Calculated properties

compound  case  theory  remark  desorption energy of both gaseous products [eV]
α-quartz SiO2(10-10) at 7.6 vicinal silanol groups/nm²  etch step (*O)SiF3 + HF(g) + NH3(g) → *OH + NH3(g) + SiF4(g) (HF breaking the last Si-O back bond, with NH3 as the proton's relay; once the site has reacted with 2 HF), 1.31 nm² cell  HSE06-D3(BJ)//r²SCAN+rVV10 with a CCSD(T) cluster correction  not checked against measurements; a better way to the gas may need less  0.95